{"compound": "monoclinic CdZn3O4", "space_group": "Pm, #6", "system": "-1% strain applied along the [010] axis", "method": "MACE-MPA-0 (machine-learned potential)", "strain energy per atom [meV atom⁻¹]": 0.391, "uniaxial normal stress (compression negative) [GPa]": -0.940}
{"compound": "orthorhombic TaNbP2", "space_group": "Imm2, #44", "system": "-1% strain applied along the [100] axis", "method": "PBE", "remark": "doubtful: the k-mesh, or the interpolation on it, may be too coarse", "frequency of the lowest Γ-point optical mode (negative values denote imaginary frequencies) [cm⁻¹]": 156.0}
{"compound": "wurtzite AlN", "space_group": "P63mc", "system": "-0.75% uniaxial strain along [11-20]", "measured": "unstrained AlN (2H, P63mc): band gap = 6.2 eV (direct)", "method": "GW (G₀W₀@PBE)", "calculated E_gap [eV]": 5.56}
{"compound": "orthorhombic CaMg3H8", "space_group": "Immm, #71", "system": "at 1.5 GPa", "method": "MACE-MPA-0 (machine-learned potential)", "mean atomic volume [Å³/atom]": 10.9}
{"compound": "cubic LuMg2", "space_group": "Fd-3m, #227", "method": "PBEsol", "remark": "without LO-TO splitting", "highest optical phonon frequency at Γ [cm⁻¹]": 365}
{"compound": "orthorhombic Y2NiB10", "space_group": "Pbam, #55", "method": "PBE", "mean atomic volume [Å³/atom]": 9.8}
{"compound": "orthorhombic LiFeHf2O6", "space_group": "Pmm2, #25", "system": "at 8 GPa", "method": "r2SCAN", "mean atomic volume [Å³/atom]": 11.7}
{"compound": "orthorhombic GaAlBSb3", "space_group": "C222_1, #20", "method": "PBE", "harmonic mean of the directional hole effective masses [mₑ]": 0.112}
{"compound": "orthorhombic ZnSiO3", "space_group": "Ibam, #72", "system": "+1.2% strain applied along the [001] axis", "measured": "unstrained ZnSiO3 (amorphous): density = 3.86 g/cm³ (glass)", "method": "PBE", "unit cell dimension a [Å]": 9.453, "b-axis lattice constant [Å]": 10.90, "c-axis length [Å]": 5.599, "ρ [g/cm^3]": 3.257, "average nearest-neighbor distance ⟨dNN⟩ [Å]": 1.704, "shortest Si–neighbor distance in the first coordination shell [Å]": 1.635}
{"compound": "cubic Na3AsSe3", "space_group": "P2_13, #198", "method": "HSE03", "calculated smallest valence-to-conduction band gap at the same k-point [eV]": 2.722}
{"compound": "AuO2", "space_group": "I41/amd", "method": "r2SCAN", "remark": "doubtful: it includes the strain energy of another functional's geometry", "enthalpy of formation [eV/atom]": 0.24}
{"compound": "NbW", "space_group": "Cmmm", "method": "SevenNet-0 (machine-learned potential)", "mean atomic volume [Å³/atom]": 17.1}
{"compound": "orthorhombic Ni3O2F4", "space_group": "Pmn2_1, #31", "method": "PBE", "remark": "not the ground state", "ρ [g/cm^3]": 5.027, "average nearest-neighbor distance ⟨dNN⟩ [Å]": 1.927, "unit cell dimension a [Å]": 9.022, "b-axis lattice constant [Å]": 4.653, "c-axis length [Å]": 4.471, "mean Ni-site bond distance (CN = 6) [Å]": 1.976}
{"compound": "rhombohedral Ta2NbN3", "space_group": "R32, #155", "system": "(10-10) plane strained biaxially by +0.8%", "method": "SevenNet-l3i5 (machine-learned potential)", "strain energy per atom [meV atom⁻¹]": 3.071, "mean in-plane stress (negative in compression) [GPa]": 5.566}
{"compound": "monoclinic Ti4NbN5", "space_group": "C2/m, #12", "system": "(010) plane strained biaxially by -1%", "method": "r2SCAN", "average DOS within approximately ±0.2 eV of the Fermi level [states/eV per atom]": 0.404, "strain energy per atom [meV atom⁻¹]": 3.856, "mean in-plane stress (negative in compression) [GPa]": -6.049}
{"compound": "WMoC2", "space_group": "Pmm2", "system": "+0.8% uniaxial strain along [010]", "method": "PBE", "average DOS within approximately ±0.2 eV of the Fermi level [states/eV per atom]": 0.191, "average band velocity magnitude at EF [10⁵ m/s]": 4.854}